When Al1 O6 V1 W1 (space group P-31c) is calculated with r²SCAN+U, the V-projected spin moment magnitude from a calculation with spin-orbit coupling is 1.59 Bohr magnetons.

When Cl8 In1 Na1 Pu2 (space group P2/m) is calculated with r²SCAN+rVV10, the Pu-projected spin moment magnitude from a calculation with spin-orbit coupling is 4.52 Bohr magnetons.